DFT results

With LAK on r2SCAN geometries, we obtain for an O atom (bonded to 1 Ga and 3 Zn at 1.89 to 2.18 Å) in amorphous ternary oxide containing gallium and zinc in a mole ratio of 1 to 1 (pristine, quenched model 1) (remark: such values missed their lab check; a learned potential made the glass) a ¹⁷O NMR quadrupolar coupling parameter C_Q of 3.57 MHz. With LAK on r2SCAN geometries, we obtain for an O atom (bonded to 2 In and 2 Zn; to 2 In and 1 Zn without the defect; 2.89 Å from the defect) at an O vacancy (charge 0; the missing O was bonded to 1 In and 2 Ga; nearest metals Ga at 1.5 Å, In at 1.7 Å, Ga at 2.5 Å, Zn at 3.3 Å and In at 3.4 Å) in low-density amorphous InGaZnO₄ (5.53 g/cm³) (remark: such values missed their lab check; a learned potential made the glass) a ¹⁷O NMR quadrupolar coupling parameter C_Q of -2.62 MHz. With r2SCAN, we obtain for a complex of a substitutional Ti impurity at the Hf site and a missing O atom in ferroelectric orthorhombic hafnium dioxide (most favourable atomic arrangement for each defect charge) (remark: the supercell may bias an open shell's anisotropy; not checked against measurements) a rate of change of the formation energy with equibiaxial tensile strain in (001), charge -1, Fermi level at the top of the valence band of 23 meV/% and a formation energy strain slope, uniaxial tension ∥ [100], q = -1, E_F − E_VBM = 0 of 20 meV/%. Calculations on a Ge interstitial in germanium-I (spin-polarized, total moment 0 μB at charge state +2 and 1 μB at charge state +1) with HSE06 (remark: one charge is never the lowest (negative U); from an extrapolated curve; such values missed their lab check) yield a Franck–Condon energy E_FC in final charge state +1, from the ground-state geometry of initial charge state +2 of 0.44 eV. With optB88-vdW//r2SCAN+rVV10, we obtain for the reaction Si(nPr)Cl3 → Si(nPr)Cl2* + Cl* (Si(nPr)Cl3 = trichloro(propyl)silane) on amorphous Al₂O₃ surface bearing 7.2 OH groups per nm² (supercell area of 1.11 nm²) (remark: r2SCAN+rVV10 missed its lab check on barriers; one patch of a glass that a learned potential made; the slab has a lower form) a transition-state level, with the zero of energy at the separated reactants of -0.08 eV. Calculations on the Ir(CH₂CHCH₂)₃* + H* → Ir(CH₂CHCH₂)₂* + CH₃CHCH₂* step on the (111) surface of Ir with r2SCAN+rVV10//rev-vdW-DF2 (remark: this method puts whole depositions too far uphill) yield a reaction energy relative to isolated adsorbed species, without coadsorbate interactions of -3.01 eV. Calculations on gaseous PhCOOH (name: benzoic acid) with B2GP-PLYP-D3(BJ)//ωB97X-D3(BJ) yield a VIE of 9.62 eV, an adiabatic IP of 9.37 eV and an electron affinity E(optimized neutral) − E(optimized anion) of 0.06 eV. With transition-state theory on r2SCAN+rVV10, we obtain for the reaction B-C + NH3 → B-NH2 + H-C of one molecule with one B-C bond in amorphous SiBCN with 8% H (modelled as Si28B24N54C8H10) (at one 1.57 Å bond picked as typical, with the attacked B bonded to 2 N and 1 C, and the leaving C to 2 B and 2 Si at angles of 108°, 113° and 114° to the bond) (remark: not checked against measurements; the glass is a bond-switching model; this glass's gap and easiest reactions may be those of defects; may be several orders of magnitude too high; no tunnelling or back reaction) a log10 of the first-order rate constant in s⁻¹ at 25 °C for a molecule adjacent to the bond of -20.6 and a log10 of the rate in s⁻¹, normalized per bond, at the equilibrium gas loading for 1 bar and 25 °C of -25.8. With PBEsol on HSE06 geometries, we obtain for O on N's site next to a vacancy of Ga in wurtzite GaN (P63mc) (charge -1, spin 1/2, about C1 symmetry, nucleus: Ga with 4 N at 1.92 to 1.95 Å, 1.93 Å from the atom with the most spin) a ⁶⁹Ga quadrupole coupling constant of -10.2 MHz and a spin density integrated over the atom's Voronoi cell of 0.001 electrons. With r2SCAN-D4//ωB97X-D3(BJ), we obtain for gaseous AlCl2(NEt2) (name: dichloro(diethylamido)aluminium) (remark: this method's mean absolute error is over its lab check's limit) a VIE of 8.38 eV. With ωB97M-V/SMD//B3LYP-D4 with 12 explicit outer waters, we obtain for the ligand exchange reaction [TiF₃(H₂O)₃]⁺ + F⁻ → [TiF₄(H₂O)₂] + H₂O in water (remark: this method missed its lab check; the method's mean absolute error on like measurements is 1.8 log units) a log10 of the stability constant at 25 °C of 7.2 and a standard Gibbs free energy of reaction at 25 °C of -41.2 kJ/mol. Calculations on the sublimation Ni2(C5H5)2(CO)2(s) → Ni2(C5H5)2(CO)2(g) (molecular crystal, space group P-1, 4 formula units per primitive cell, an ordered model of a disordered crystal) with rev-vdW-DF2 (remark: this method missed its lab check on differences between like compounds; this functional's sublimation energies depend on the pseudopotentials) yield a vibrationless sublimation energy Δ_subE at 0 K of 107.7 kJ/mol, a heat of sublimation at 298 K (approximated as static energy − 2RT) of 102.8 kJ/mol, an E_coh (relative to isolated molecules at the in-crystal geometry) of 108.9 kJ/mol and an energy of the gas-phase optimised molecule relative to the isolated molecule in its crystal conformation of -1.2 kJ/mol. With r2SCAN+rVV10, we obtain for Y-substituted m-phase Hf₀.₅Zr₀.₅O₂ (P21/c) with an Y cation fraction of 12.5% and a compensating O-vacancy fraction of 3.12% (film constrained in plane to the (111) net of the polar phase, biaxially strained by +2%, own lowest-energy orientation, alloy modeled by one Hf₁₄Zr₁₄Y₄O₆₂ SQS) an effective coordination number of oxygen of 3.3 and a mean O bond length of 2.135 Å. With scalar-relativistic MP2, we obtain for an isolated neutral Pd–Pt atom pair (lowest electronic state found, relative to the separated-atom limit) (remark: not checked against measurements) an interaction energy ΔE_int at 0.4 Å of 8028.6 eV and an interaction energy ΔE_int at 1 Å of 265.3 eV. Calculations on fluorite CoSi2(110) with a flat, clean surface (1×1 surface unit cell) with r2SCAN (remark: the bare face reconstructs in a wider cell) yield a Δd_12/d_12 of -2.4 %. Calculations on BaNiO3-type barium titanium trisulfide (r2SCAN lattice parameters and atomic positions) with r2SCAN + SOC (remark: its Fermi surface is small, so slight doping could change this greatly; it has a gap, or nearly one, in some functional, so may be no metal) yield a ballistic conductance per unit area across the (0001) plane of 0.0160 ×10¹⁵ S/m², a ballistic conductance per unit area across the (10-10) plane of 0.0142 ×10¹⁵ S/m², a ballistic conductance per unit area across the (11-20) plane of 0.0144 ×10¹⁵ S/m² and a ballistic conductance per unit area across the (10-11) plane of 0.0146 ×10¹⁵ S/m². Calculations on interstitial H in amorphous In-Ga oxide (In:Ga = 1:1) with HSE06 + transition-state theory with r2SCAN prefactors (remark: a learned potential made the glass; the activation energy is too high, to judge by measurements) yield a sample-to-sample standard deviation of the diffusion activation energy, charge +1, 100–400 °C of 0.12 eV. With optB88-vdW//r2SCAN+rVV10, we obtain for the reaction O-[C3H9Si]* + Hf(NEtMe)4 → O-Hf(NEtMe)3* + [C3H9Si]NEtMe (Hf(NEtMe)4 = tetrakis(ethylmethylamido)hafnium) at a full inhibitor layer of (dimethylamino)trimethylsilane (bound by SiMe3(NMe2) + H* → SiC3H9* + C2H7N; 2.8 per nm²), less one molecule per cell, on amorphous SiO₂ surface bearing 4.1 OH groups per nm² (supercell area of 1.45 nm²) (remark: not checked against measurements; one patch of a glass that a learned potential made; the slab has a lower form) a transition-state level, with the zero of energy at the separated reactants of 1.22 eV, an activation energy E_a referenced to the adsorbed state of 2.41 eV and a ΔE_rxn (separated reactants → adsorbed products) of -0.31 eV. With PBEsol, we obtain for Cl at the Σ9 (111)/(-1-15)[1-10] asymmetric tilt grain boundary in fcc Cu (GB solute coverage = 1.0 atoms nm⁻²) (remark: the same calculation in r2SCAN missed its lab check; a lower structure may exist) an energy change on moving the solute from its most stable bulk Cu site to the most stable segregation site (negative if bound) of -0.60 eV. With PBEsol at r2SCAN's lattice, we obtain for a complex of a substitutional C impurity at the Si site and a missing N atom in beta-trisilicon tetranitride (P6₃/m, No. 176) (charge state +3, Cs symmetry) a ⟨d(C–N)⟩ over 3 N neighbors of the defect C of 1.390 Å. Calculations on the reaction HF(g) → HF(surface, split or whole) on rearranged form of hydroxylated hexagonal La2O3(0001), with OH, after adsorbing 6.7 HF per nm² (1.20 nm² cell) with r2SCAN+rVV10 (remark: not checked against measurements; a rebuilt layer, which a real surface needn't reach) yield a mean differential reaction energy over the range from zero to this coverage of -2.02 eV and an avg. reaction energy, initial coverage 5.0 nm⁻², final coverage as stated of -1.64 eV. With PBEsol on r2SCAN geometries, we obtain for Se substituting for S at the I2 intrinsic stacking fault on (0001) in cadmium(II) sulfide (P6₃mc, No. 186) (charge state 0) (remark: not checked against measurements) an E_seg at the site nearest the fault plane, negative for binding of -0.008 eV. Calculations on the aqueous cleavage of the In-Sb bond of InCl2(H2O)-SbH2 (a cluster model of InSb) by HF (3 further explicit waters, etchant at 1 mol/L, a path on which the metal first binds the new group) with PBE0-D3(BJ)/SMD//B3LYP-D4 (remark: this method missed its lab check; the change with temperature is unreliable; the metal has fewer neighbors than in many solids, so may react far more easily than its film; the metal may hold too few waters; ωB97M-V's barriers on metals are below measured ones) yield a log10 k (Eyring, per bond, k in s⁻¹, 80 °C, 1 M etchant) of -2.8. Calculations on dissociation of adsorbed CO into C* and O* on Ni(111) with harmonic transition-state theory on rev-vdW-DF2 (remark: this method missed its lab check on barriers) yield a log₁₀ of the forward rate constant k_f (s⁻¹) at 200 °C of -17.4, a log₁₀ of the forward rate constant k_f (s⁻¹) at 300 °C of -12.2, a log₁₀ of the forward rate constant k_f (s⁻¹) at 400 °C of -8.6, a base-10 logarithm of the per-site reverse rate constant in s⁻¹ at 300 °C and unit coverages of -1.0 and a log10 of the reactive sticking coefficient at 300 °C of -11.1. Calculations on the reaction GeH₂FCl(g) + e⁻ → GeHFCl⁻(g) + H(g) with r2SCAN-D4//ωB97X-D3(BJ) (remark: not checked against measurements) yield a thermodynamic threshold energy at 0 K of 0.60 eV. With PBEsol on HSE06 geometries, we obtain for a missing Ge atom in hexagonal germanium oxide (charge -3, spin 1/2, about C1 symmetry, nucleus: O with 2 Ge at 1.73 to 1.89 Å, part of the defect, 3.89 Å from the atom with the most spin) (remark: this charge is never the stable one; another electronic state than HSE06's) an a_iso(¹⁷O) of -0.15 MHz, a uniaxial hyperfine constant b of the oxygen-17 nucleus (A∥ = a + 2b) of -1.38 MHz, a C_Q(¹⁷O) of -5.93 MHz and a spin density integrated over the atom's Voronoi cell of 0.009 electrons. Calculations on a Ga atom (bonded to 4 O; 3.88 Å from the defect) at interstitial H (charge -1; as H on metal; nearest metals Ga at 1.6 Å, Ga at 2.0 Å, Ga at 2.7 Å, Ga at 2.8 Å and Ga at 3.2 Å) in am-Ga₂O₃ with r2SCAN (remark: not checked against measurements; a learned potential made the glass; usually not the lowest form at this charge; without the cell's charged background, about 0.2 eV higher per unit of positive charge; with the core hole its sign may differ) yield an initial-state Ga 1s core-level binding energy shift relative to the Ga average in the defect-free film of 0.59 eV and an initial-state contribution to the Ga 1s binding energy shift, referenced to the same atom with no defect present of 0.08 eV. With B2GP-PLYP-D3(BJ)//ωB97X-D3(BJ), we obtain for the gas-phase DEA channel InF₂(NH₂) + e⁻ → InF₂ + NH₂⁻ (remark: not checked against measurements) a thermodynamic threshold energy at 0 K of 2.22 eV. With transition-state theory on rev-vdW-DF2//r2SCAN+rVV10, we obtain for the reaction Mo(NtBu)2(NMe2)2 → Mo(NtBu)(NMe2)2* + NtBu* (Mo(NtBu)2(NMe2)2 = bis(tert-butylimido)bis(dimethylamido)molybdenum) at a full inhibitor layer of acetic acid (bound by AcOH → C2H3O2* + ½ H2; 7.4 per nm²), less one molecule per cell, on bare W(110) (1.48 nm² cell, gas at 10 Pa) (remark: not checked against measurements; a surface atom is drawn up, over an unknown barrier; from a constrained structure, not a true saddle; the inhibitors move aside, over an unknown barrier; with estimated vibrations) a log10 k_fwd (k_fwd in s⁻¹, adsorbed reactant) at 250 °C of -73.2. Calculations on the aqueous equilibrium [Cu(H2O)6]²⁺ + C2H2N3⁻ ⇌ [Cu(C2H2N3)(H2O)4]⁺ + 2 H2O (ligand, in any protonation state: 1,2,3-triazole) with r2SCAN-D4/SMD//B3LYP-D4 with no outer waters (remark: the same calculation in ωB97M-V/SMD missed its lab check; the method's mean absolute error on like measurements is 8.8 log units) yield a log10 of the stability constant at 25 °C of 15.5. With optB88-vdW//rev-vdW-DF2, we obtain for Ru(chd)(CO)3 adsorbed on Ru(0001) precovered with 7.5 NH per nm² (1.59 nm² cell, chd: 1,3-cyclohexadiene) (remark: the same calculation in rev-vdW-DF2 missed its lab check on clean surfaces) a binding energy to the surface (negative if bound) of -2.68 eV and an adsorption energy difference from the bare surface (positive if weaker) of 0.76 eV. Calculations on an ordered monolayer of the amine C4H11N (R-NH2 → RNH2*, R = butyl) on clean molybdenum (110) surface (3.58 molecules/nm², 1 per cell) with rev-vdW-DF2 (remark: this kind of calculation missed its lab check; such changes were mostly too negative) yield a work function change upon coating of -2.36 eV.